DFT results

Calculations on the decomposition of surface-bound CH₃F to surface-bound CH₃ and fluorine adatom on Ru(0001) with RPBE//rev-vdW-DF2 (remark: the reactant is unbound in this method, so this means little) yield an activation barrier from the adsorbed reactant of 1.58 eV.
Calculations on Rh(MeCp) adsorbed on Rh(211) with rev-vdW-DF2 yield a net Bader charge on the adsorbate of -0.04 e, a work function change on adsorption (one adsorbate per 1.07 nm²) of -0.92 eV and a highest harmonic wavenumber of the adsorbate of 3110 cm-1.
With HSE06 hybrid DFT, we obtain for Rh on Si's site in diamond cubic Si [Fd-3m] (net spin 0 μB at charge +1 and 1 μB at charge 0) (remark: from an extrapolated curve; such barriers missed their lab check, and real ones can be far lower) a classical capture barrier from the configuration-coordinate curves (electron capture at charge +1) of 0.26 eV.
With HSE06 on r2SCAN+rVV10 geometries, we obtain for polar orthorhombic (Pca21) Hf0.5Zr0.5O2 with Y on 6.25% of the cation sites and compensating vacancies on 1.56% of the O sites ((001) film at +3% biaxial strain, one quasi-random Hf15Zr15Y2O63 cell, lowest unconstrained path found for polarization reversal in 32 formula units) a computed band gap (at the transition state) of 4.97 eV.
With ωB97M-V/SMD//B3LYP-D4 with 12 explicit outer waters, we obtain for the displacement of 2 H₂O from aqueous [Ga(H₂O)₆]³⁺ by one C₆H₄O₂²⁻ ion to form [Ga(C₆H₄O₂)(H₂O)₄]⁺ (ligand, in any protonation state: catecholate) (remark: this method missed its lab check; the method's mean absolute error on like measurements is 1.8 log units) a log10 of the binding constant at 25 °C of 22.2 and a standard Gibbs energy of reaction at 25 °C of -126.6 kJ/mol.
With CCSD(T)//ωB97X-D3(BJ), we obtain for the gas-phase dissociative ionization e⁻ + PhCOOH → Ph⁺ + HOCO + 2 e⁻ (parent molecule: benzoic acid) a thermochemical threshold energy at 0 K of 12.88 eV.
With LAK + Landauer transport, we obtain for Cu solute at the Σ19(116)[11̄0] symmetric tilt GB in bcc Mo (substitutional at Mo site, 1.63 solute atoms/nm²) (remark: the same calculation in r2SCAN missed its lab check on pure metals' clean boundaries; may not be converged) a specific resistance added to the clean boundary's of -0.064 fΩ m², a specific resistance of 0.833 fΩ m², a mean electron reflection probability of 49.8 % and a Landauer conductance per area of 0.5977 ×10¹⁵ S/m².
Calculations on substitutional N at the O site in a-InGaZnO with In:Ga:Zn = 3:1:2 with HSE06 (relaxed in HSE06) (remark: a learned potential made the glass; not checked against measurements, and a related check on crystals missed) yield a standard deviation over sites of the transition level (+1/-1) of 0.23 eV, a standard deviation over sites of the transition level (+1/0) of 0.49 eV, a standard deviation over sites of the transition level (0/-1) of 0.52 eV, a standard deviation over sites of the transition level above valence band (+1/-1) of 0.26 eV, a standard deviation over sites of the transition level above valence band (+1/0) of 0.48 eV and a standard deviation over sites of the transition level above valence band (0/-1) of 0.56 eV.
With DFT (PBEsol), we obtain for Gd-substituted wurtzite AlN (8.33% cation-site substitution) ((0001)-oriented film at -2% epitaxial strain, biaxial, one Al₄₄Gd₄N₄₈ special quasirandom structure, uniform switching through the hexagonal layered (h-BN-type) phase) a spontaneous polarization (half the charge switched along c) of 136.5 μC/cm².
Calculations on intermetallic Al₄Ca [I4/mmm] (r2SCAN-relaxed structure) with DFT (PBEsol) yield a product ρλ of resistivity and mean free path (constant mean free path, along a) of 14.5 ×10⁻¹⁶ Ω m², a product ρλ of resistivity and mean free path (constant mean free path, along c) of 33.1 ×10⁻¹⁶ Ω m² and a product ρλ of resistivity and mean free path (constant mean free path, from the conductivity's mean over directions) of 17.8 ×10⁻¹⁶ Ω m².
Calculations on an inhibitor layer of butanethiol (bound by BuSH + NH2* → C4H9S* + NH3) on aminated monoclinic HfO₂(001) with 3.8 × 10¹⁴ cm⁻² bridging NH₂ and 3.8 × 10¹⁴ cm⁻² bridging OH (0.9 molecules per nm² in a 1.06 nm² surface cell) with r2SCAN+rVV10 (remark: the slab has a lower form) yield a fraction of the surface covered by the molecules' van der Waals spheres of 0.31, a diameter of the widest opening of 6.7 Å and a mean height of the molecules' top atoms above the surface of 3.8 Å.
Calculations on bilayer ZrSe₂ (antiparallel, AbC AcB stacking) (1 GPa pressure applied perpendicular to the layers, first letter is the lowest site, anion sites in capitals) with rev-vdW-DF2 (remark: not checked against measurements) yield a computed band gap of 0.33 eV.
Calculations on the etch step *TiF2 + *F → TiF3(g) (the Ti is an adatom, and takes F from the terrace) on Ti(0001) with 3.4 F per nm² on its terrace (1.19 nm² cell) with r2SCAN+rVV10 (remark: not checked against measurements; r2SCAN+rVV10's magnetism here may be an artefact; the open-shell product is less sure) yield a reaction energy (to the separated products) of 4.21 eV, a desorption energy of the gaseous product of 3.63 eV and a desorption energy of the gaseous product (from its lowest adsorbed form found) of 3.69 eV.
Calculations on Ag2 cluster adsorbed on clean TiC(100) (non-reacted adsorption configuration) with r2SCAN+rVV10 (remark: this method missed its lab check) yield an energy of the heaped or upright form less the flat-lying form of 0.69 eV.
With r2SCAN+rVV10, we obtain for an unsupported (100) nanosheet comprising 6 cationic layers of orthorhombic Pca21-ZrO₂ (bulk P ∥ c, 1×2 cell, adsorbate-free) (remark: not checked against measurements) a polar displacement in the film's middle as a share of the bulk's (along the bulk's direction) of 78 %, a polar displacement of the cations relative to the anions in the film's middle (in-plane magnitude) of 0.226 Å and a polar displacement of the cations relative to the anions in the film's middle (out-of-plane magnitude) of 0.000 Å.
Calculations on As on Ga's site at the As core of the 90° Shockley partial in gallium arsenide [F4̄3m] (Burgers vector 1/6⟨112⟩, line along ⟨110⟩, glide plane (111), core structure: glide set, with the double-period reconstruction, one defect per 16.0 Å of line) with r2SCAN meta-GGA yield a distance from As to its nearest atom (at the core, charge -2) of 2.42 Å, a Löwdin charge of As (at the core, charge -2) of 0.18 e, a distance of its best site from the core's centre (charge -2) of 0.9 Å and an excess Voronoi volume of its best site in the clean core (charge -2) of 3.0 %.